[r2SCAN] ordered Mg0.25Zn0.75Se in #121: Zn 3d orbital occupancy per atom = 10, occupied Zn 3d band center relative to the valence band maximum = -6.18 eV, Se 4p orbital occupancy per atom = 5.2, occupied Se 4p band center relative to the valence band maximum = -2.15 eV